Relaxed structures from a DFT study of the reaction O-GaEt2* + O3 → O-GaEt(CH2CH2-OOOH)* (oxidant's insertion; following O-H* + GaEt3 → O-GaEt2* + C2H6; the grafted Ga is bonded to one O and one OH of the surface) on hydroxylated β-Ga2O3(010), with 5.8 terminal OH and 5.8 bridging OH per nm²

They can include metastable forms and reference structures, such as a clean host or a free molecule. Learned potentials proposed many of the starting structures, and made any amorphous part.

A slab (C4Ga49H41O91), relaxed in r2SCAN+rVV10 with the first 64 atoms held:
185
Lattice="11.595 0 0 -2.9132 11.8541 0 0 0 30" pbc="T T F"
H 0.086 2.013 6
H 5.876 2.017 6.003
H 3.481 5.823 6.08
H 9.279 5.826 6.08
H 0.776 6.104 6.14
H 6.575 6.106 6.142
H 3.143 9.469 6.338
H 8.938 9.467 6.337
O 2.661 6.245 6.366
O 8.458 6.245 6.366
O -0.102 5.953 6.536
O 5.697 5.956 6.538
O 8.56 10.249 6.75
O 2.764 10.25 6.752
O -0.211 1.915 6.909
O 5.583 1.913 6.912
H -0.789 7.461 7.334
H 5.008 7.463 7.335
H 4.661 0.448 7.402
H 10.461 0.448 7.402
H -1.98 11.414 7.382
H 3.818 11.414 7.382
H 4.384 3.201 7.571
H 10.173 3.206 7.567
Ga 0.117 4.928 8.009
Ga 5.914 4.929 8.009
Ga 2.827 6.977 7.999
Ga 8.624 6.977 8
O 1.466 0.061 8.066
O 7.262 0.062 8.067
O -1.32 7.886 8.054
O 4.476 7.888 8.054
O 1.3 11.826 8.138
O 7.098 11.827 8.137
O 1.547 3.789 8.156
O 7.344 3.789 8.156
O 4.306 3.982 8.152
O 10.102 3.982 8.155
O 1.374 8.075 8.206
O 7.172 8.075 8.206
Ga 1.709 9.922 8.244
Ga 7.506 9.922 8.244
Ga 1.116 1.959 8.26
Ga 6.912 1.959 8.261
Ga 2.921 4.041 9.534
Ga 8.717 4.042 9.535
Ga 4.236 1.048 9.644
Ga 10.034 1.049 9.644
O 2.686 2.036 9.598
O 8.483 2.036 9.598
O 0.06 5.902 9.586
O 5.857 5.903 9.587
O 2.857 5.961 9.554
O 8.654 5.961 9.554
Ga -0.03 7.827 9.558
Ga 5.768 7.827 9.558
O 0.17 9.834 9.603
O 5.967 9.835 9.604
Ga -1.381 10.825 9.586
Ga 4.416 10.825 9.586
O 2.834 9.941 9.747
O 8.632 9.941 9.747
O 0.026 1.931 9.768
O 5.823 1.93 9.769
O 4.15 3.973 11.05
O -1.295 7.872 11.044
O 4.504 7.883 11.037
O 1.541 3.849 11.134
O 7.343 3.855 11.13
O 9.946 3.995 11.057
Ga -0.033 4.847 11.081
Ga 5.762 4.834 11.068
Ga 2.899 7.006 11.066
Ga 8.692 6.989 11.092
O 1.327 8.011 11.142
O 7.128 8.006 11.135
O 4.274 0.046 11.188
O 10.075 0.044 11.182
Ga 1.326 1.874 11.22
Ga 7.131 1.876 11.213
Ga 1.545 9.988 11.209
Ga 7.351 9.987 11.207
O -1.399 11.819 11.154
O 4.394 11.816 11.15
O 8.576 2.064 12.636
Ga 2.984 4.038 12.567
Ga 8.787 4.06 12.584
O 0.049 5.9 12.595
O 2.815 5.949 12.575
O 5.837 5.897 12.571
O 8.609 5.976 12.63
Ga -0.142 7.815 12.569
Ga 5.682 7.808 12.558
O 5.898 9.786 12.634
Ga 4.355 1.064 12.729
Ga 10.154 1.068 12.719
O 0.173 1.929 12.742
O 5.963 1.938 12.736
O 2.778 2.063 12.664
O 0.089 9.798 12.65
O 2.704 9.938 12.741
O 8.515 9.93 12.734
Ga -1.479 10.816 12.706
Ga 4.328 10.792 12.687
O 4.296 4 14.02
O 10.049 4.022 14.041
O -1.42 7.849 14.048
O 4.375 7.851 13.992
Ga 0.049 4.882 14.12
Ga 5.88 4.896 14.095
Ga 2.8 6.946 14.111
O 10.076 0.016 14.221
Ga 7.236 1.895 14.208
O 1.623 3.907 14.186
O 7.423 3.911 14.155
Ga 8.602 6.921 14.226
O 1.253 7.947 14.164
O 7.045 7.939 14.185
Ga 7.244 9.948 14.213
Ga 1.448 9.972 14.221
O 4.374 11.822 14.213
O 4.284 0.048 14.261
Ga 1.421 1.907 14.262
O -1.412 11.837 14.253
Ga 3.217 4.006 15.535
Ga -0.26 7.85 15.505
Ga 5.469 7.871 15.521
O 8.603 2.125 15.571
O 2.835 2.174 15.64
Ga 8.919 4.005 15.589
O 2.821 5.883 15.648
O 0.081 5.967 15.647
O 5.87 5.973 15.625
O 0.06 9.703 15.573
O 5.809 9.72 15.559
O 0.073 1.924 15.664
O 5.929 1.949 15.708
O 8.539 9.919 15.713
Ga 10.038 1.018 15.779
Ga 4.278 1.063 15.824
O 8.735 5.914 15.773
O 2.738 9.907 15.766
Ga -1.396 10.802 15.782
Ga 4.383 10.837 15.772
H -0.117 2.768 16.147
H -0.388 5.443 16.342
H 5.315 5.512 16.303
H 3.347 6.444 16.314
H 8.013 10.339 16.438
H 2.187 10.372 16.446
H 6.497 1.663 16.45
O 10.419 3.94 16.778
O 4.238 7.591 16.914
O 4.482 4.157 16.964
H 3.651 8.352 17.007
H 7.082 8.424 17.016
H 6.328 4.03 17.106
O -1.183 7.785 17.17
O 7.304 4.132 17.273
O 1.522 11.843 17.279
O 4.429 11.797 17.31
O 7.298 11.832 17.252
Ga 8.807 6.645 17.547
O -1.225 11.41 17.473
H -1.224 8.649 17.599
H 0.63 11.687 17.642
H 10.136 3.699 17.668
H 6.432 11.722 17.674
H 0.907 0.049 17.753
H 4.09 4.398 17.809
H 3.577 11.745 17.766
C 7.312 7.855 17.922
H 6.426 7.266 18.171
O 7.445 3.117 18.375
H 8.442 9.517 18.796
O 8.656 3.377 18.971
H -1.09 5.309 19.037
C 7.598 8.864 19.038
C 9.481 5.674 19.151
H 6.741 9.517 19.224
C 8.613 4.601 19.773
H 7.565 4.888 19.866
H 9.55 6.487 19.887
H 7.834 8.362 19.98
H 8.976 4.278 20.754

A slab (C4Ga49H41O91), relaxed in r2SCAN+rVV10 with the first 64 atoms held:
185
Lattice="11.595 0 0 -2.9132 11.8541 0 0 0 30" pbc="T T F"
H 0.086 2.013 6
H 5.876 2.017 6.003
H 3.481 5.823 6.08
H 9.279 5.826 6.08
H 0.776 6.104 6.14
H 6.575 6.106 6.142
H 3.143 9.469 6.338
H 8.938 9.467 6.337
O 2.661 6.245 6.366
O 8.458 6.245 6.366
O -0.102 5.953 6.536
O 5.697 5.956 6.538
O 8.56 10.249 6.75
O 2.764 10.25 6.752
O -0.211 1.915 6.909
O 5.583 1.913 6.912
H -0.789 7.461 7.334
H 5.008 7.463 7.335
H 4.661 0.448 7.402
H 10.461 0.448 7.402
H -1.98 11.414 7.382
H 3.818 11.414 7.382
H 4.384 3.201 7.571
H 10.173 3.206 7.567
Ga 0.117 4.928 8.009
Ga 5.914 4.929 8.009
Ga 2.827 6.977 7.999
Ga 8.624 6.977 8
O 1.466 0.061 8.066
O 7.262 0.062 8.067
O -1.32 7.886 8.054
O 4.476 7.888 8.054
O 1.3 11.826 8.138
O 7.098 11.827 8.137
O 1.547 3.789 8.156
O 7.344 3.789 8.156
O 4.306 3.982 8.152
O 10.102 3.982 8.155
O 1.374 8.075 8.206
O 7.172 8.075 8.206
Ga 1.709 9.922 8.244
Ga 7.506 9.922 8.244
Ga 1.116 1.959 8.26
Ga 6.912 1.959 8.261
Ga 2.921 4.041 9.534
Ga 8.717 4.042 9.535
Ga 4.236 1.048 9.644
Ga 10.034 1.049 9.644
O 2.686 2.036 9.598
O 8.483 2.036 9.598
O 0.06 5.902 9.586
O 5.857 5.903 9.587
O 2.857 5.961 9.554
O 8.654 5.961 9.554
Ga -0.03 7.827 9.558
Ga 5.768 7.827 9.558
O 0.17 9.834 9.603
O 5.967 9.835 9.604
Ga -1.381 10.825 9.586
Ga 4.416 10.825 9.586
O 2.834 9.941 9.747
O 8.632 9.941 9.747
O 0.026 1.931 9.768
O 5.823 1.93 9.769
O 4.152 3.975 11.045
O 9.947 3.983 11.047
O -1.297 7.881 11.046
O 4.503 7.878 11.039
O 1.542 3.846 11.134
O 7.341 3.849 11.128
Ga -0.035 4.838 11.066
Ga 5.763 4.836 11.067
Ga 2.895 7.003 11.073
Ga 8.693 6.995 11.088
O 1.329 8.017 11.143
O 7.126 8.01 11.139
O 4.275 0.043 11.188
O 10.073 0.045 11.183
Ga 1.333 1.869 11.217
Ga 7.129 1.869 11.22
Ga 1.554 9.988 11.215
Ga 7.346 9.989 11.207
O -1.397 11.814 11.154
O 4.398 11.813 11.158
Ga 2.992 4.036 12.562
Ga 8.778 4.05 12.562
O 0.053 5.911 12.561
O 5.847 5.899 12.568
O 2.81 5.952 12.586
O 8.619 5.967 12.617
Ga -0.141 7.821 12.575
Ga 5.674 7.811 12.562
O 5.888 9.794 12.645
Ga 4.361 1.058 12.731
Ga 10.153 1.065 12.723
O 0.179 1.913 12.739
O 5.972 1.922 12.741
O 2.784 2.054 12.658
O 8.578 2.062 12.653
O 0.088 9.795 12.662
O 8.506 9.938 12.736
Ga -1.48 10.81 12.703
Ga 4.325 10.819 12.718
O 2.71 9.947 12.752
O 4.298 4.01 14.004
O 10.099 4.012 13.984
O 4.381 7.832 14.007
O 7.438 3.91 14.148
Ga 0.094 4.889 14.069
Ga 5.888 4.895 14.092
Ga 2.798 6.944 14.132
O -1.424 7.838 14.062
O 10.049 0.027 14.236
O 1.642 3.898 14.164
Ga 8.596 6.909 14.211
O 7.048 7.931 14.178
O 1.252 7.95 14.165
Ga 7.234 9.948 14.213
Ga 1.451 9.954 14.239
O 4.272 0.028 14.259
Ga 1.418 1.889 14.254
Ga 7.226 1.917 14.254
O -1.413 11.819 14.257
O 4.361 11.844 14.265
Ga 3.213 3.993 15.517
Ga 9.048 4.032 15.522
Ga -0.277 7.823 15.533
Ga 5.486 7.844 15.524
O 0.06 1.914 15.648
O 5.841 1.982 15.642
O 2.795 2.161 15.636
O 8.604 2.199 15.638
O 5.905 5.946 15.63
O 0.131 5.957 15.583
O 0.051 9.676 15.623
O 5.818 9.695 15.554
O 2.851 5.876 15.668
O 8.531 9.92 15.71
Ga 4.234 1.041 15.809
Ga 10.014 1.031 15.793
O 8.687 5.881 15.756
O 2.742 9.9 15.751
Ga -1.401 10.777 15.78
Ga 4.392 10.815 15.806
H -0.075 2.75 16.158
H 5.789 2.752 16.236
H -0.303 5.424 16.297
H 5.426 5.451 16.339
H 3.38 6.409 16.346
H 7.999 10.37 16.413
H 2.211 10.318 16.47
O 10.526 3.982 16.747
O 4.534 4.045 16.876
O 4.36 7.517 16.974
O -1.188 7.588 17.178
H 7.005 8.622 17.221
O 4.477 0.022 17.284
H 3.926 8.295 17.335
O 7.319 11.837 17.255
O -1.281 11.531 17.439
O 4.583 11.54 17.439
H 0.835 0.187 17.643
Ga 8.715 6.636 17.553
H 6.682 0.108 17.741
H 10.287 3.94 17.677
H 6.444 11.691 17.658
H 0.715 11.757 17.732
H 4.229 4.045 17.787
H -0.957 8.235 17.879
C 7.421 8.061 18.058
H 8.461 4.183 18.339
H 8.61 9.84 18.339
H 6.586 7.589 18.578
H -0.921 10.336 18.579
C 8.743 5.12 18.838
C 8.116 9.077 18.942
O -0.554 9.533 19.044
H 9.761 4.988 19.225
H 6.75 5.428 19.668
O 9.147 8.38 19.686
H 7.452 9.575 19.655
C 7.784 5.344 20.011
O -1.476 9.324 20.133
H 8.024 6.261 20.551
H 7.824 4.518 20.726

A slab (C4Ga49H41O91), relaxed in r2SCAN+rVV10 with the first 64 atoms held:
185
Lattice="11.595 0 0 -2.9132 11.8541 0 0 0 30" pbc="T T F"
H 0.086 2.013 6
H 5.876 2.017 6.003
H 3.481 5.823 6.08
H 9.279 5.826 6.08
H 0.776 6.104 6.14
H 6.575 6.106 6.142
H 3.143 9.469 6.338
H 8.938 9.467 6.337
O 2.661 6.245 6.366
O 8.458 6.245 6.366
O -0.102 5.953 6.536
O 5.697 5.956 6.538
O 8.56 10.249 6.75
O 2.764 10.25 6.752
O -0.211 1.915 6.909
O 5.583 1.913 6.912
H -0.789 7.461 7.334
H 5.008 7.463 7.335
H 4.661 0.448 7.402
H 10.461 0.448 7.402
H -1.98 11.414 7.382
H 3.818 11.414 7.382
H 4.384 3.201 7.571
H 10.173 3.206 7.567
Ga 0.117 4.928 8.009
Ga 5.914 4.929 8.009
Ga 2.827 6.977 7.999
Ga 8.624 6.977 8
O 1.466 0.061 8.066
O 7.262 0.062 8.067
O -1.32 7.886 8.054
O 4.476 7.888 8.054
O 1.3 11.826 8.138
O 7.098 11.827 8.137
O 1.547 3.789 8.156
O 7.344 3.789 8.156
O 4.306 3.982 8.152
O 10.102 3.982 8.155
O 1.374 8.075 8.206
O 7.172 8.075 8.206
Ga 1.709 9.922 8.244
Ga 7.506 9.922 8.244
Ga 1.116 1.959 8.26
Ga 6.912 1.959 8.261
Ga 2.921 4.041 9.534
Ga 8.717 4.042 9.535
Ga 4.236 1.048 9.644
Ga 10.034 1.049 9.644
O 2.686 2.036 9.598
O 8.483 2.036 9.598
O 0.06 5.902 9.586
O 5.857 5.903 9.587
O 2.857 5.961 9.554
O 8.654 5.961 9.554
Ga -0.03 7.827 9.558
Ga 5.768 7.827 9.558
O 0.17 9.834 9.603
O 5.967 9.835 9.604
Ga -1.381 10.825 9.586
Ga 4.416 10.825 9.586
O 2.834 9.941 9.747
O 8.632 9.941 9.747
O 0.026 1.931 9.768
O 5.823 1.93 9.769
O 4.151 3.979 11.049
O -1.298 7.877 11.041
O 4.507 7.875 11.042
O 1.54 3.851 11.133
O 7.342 3.853 11.134
O 9.944 3.987 11.058
Ga -0.037 4.842 11.075
Ga 5.763 4.841 11.077
Ga 2.896 7.006 11.066
Ga 8.693 6.99 11.09
O 1.327 8.015 11.136
O 7.127 8.003 11.14
O 4.274 0.049 11.189
O 10.072 0.043 11.183
Ga 1.329 1.875 11.218
Ga 7.128 1.878 11.218
Ga 1.546 9.992 11.205
Ga 7.346 9.984 11.207
O -1.401 11.819 11.15
O 4.399 11.819 11.151
Ga 2.984 4.046 12.566
Ga 8.783 4.054 12.584
O 0.041 5.903 12.581
O 5.845 5.884 12.594
O 2.805 5.958 12.577
O 8.617 5.969 12.622
Ga -0.139 7.817 12.563
Ga 5.68 7.797 12.567
O 0.089 9.802 12.641
O 5.895 9.783 12.641
Ga 4.355 1.077 12.726
Ga 10.152 1.063 12.72
O 0.169 1.927 12.738
O 5.969 1.939 12.74
O 2.775 2.067 12.656
O 8.577 2.063 12.657
O 2.712 9.943 12.733
O 8.509 9.929 12.733
Ga -1.483 10.811 12.696
Ga 4.332 10.803 12.692
O 4.268 4.016 14.019
O 10.064 4.022 14.036
O -1.424 7.848 14.044
O 4.388 7.84 14.008
Ga 0.059 4.897 14.107
Ga 5.871 4.872 14.127
Ga 2.801 6.957 14.115
O 1.248 7.954 14.139
O 10.056 0.014 14.227
Ga 7.23 1.907 14.239
O 1.611 3.907 14.185
O 7.439 3.913 14.178
Ga 8.604 6.908 14.214
O 7.049 7.924 14.194
Ga 7.245 9.938 14.215
Ga 1.447 9.979 14.203
O -1.417 11.832 14.238
O 4.373 11.832 14.231
O 4.288 0.053 14.255
Ga 1.409 1.9 14.255
Ga 3.18 4.005 15.536
Ga 5.487 7.831 15.535
Ga -0.249 7.862 15.489
O 5.847 2.011 15.617
O 2.788 2.157 15.627
O 8.586 2.154 15.644
Ga 8.987 4.019 15.59
O 2.807 5.906 15.647
O 0.084 5.987 15.624
O 0.067 9.711 15.565
O 5.822 9.697 15.559
O 0.054 1.9 15.659
O 5.884 5.93 15.662
O 2.738 9.879 15.722
O 8.557 9.914 15.7
Ga 10.017 1.012 15.784
Ga 4.247 1.073 15.812
O 8.72 5.912 15.779
Ga -1.387 10.812 15.771
Ga 4.383 10.797 15.752
H -0.104 2.746 16.149
H -0.347 5.458 16.339
H 3.345 6.42 16.327
H 5.389 5.441 16.371
H 2.191 10.322 16.415
H 8.035 10.327 16.43
H 6.159 2.404 16.452
O 10.502 3.957 16.764
O 4.393 4.124 16.946
O 4.327 7.55 16.967
O -1.154 7.792 17.17
H 3.833 8.336 17.218
H 6.973 8.672 17.215
O 7.303 11.813 17.249
O 4.472 0.004 17.264
O 4.382 11.574 17.396
Ga 8.77 6.778 17.492
O -1.191 11.431 17.456
H -1.166 8.651 17.61
H 0.959 0.095 17.738
H 10.24 3.766 17.668
H 3.453 11.645 17.683
H 6.463 11.585 17.667
H 0.682 11.691 17.656
H 4.036 4.154 17.836
O 7.824 3.932 17.938
C 7.386 8.07 18.023
H 7.576 1.178 18.141
O 6.81 2.913 18.17
H 6.549 7.501 18.439
H 8.712 9.691 18.679
O 7.429 1.852 18.861
H 10.13 5.096 19.033
C 9.153 5.579 19.026
C 7.944 9.027 19.086
C 8.022 4.599 19.213
H 7.087 5.106 19.468
H 7.163 9.672 19.496
H 8.226 3.819 19.949
H 9.142 6.253 19.889
H 8.389 8.49 19.928
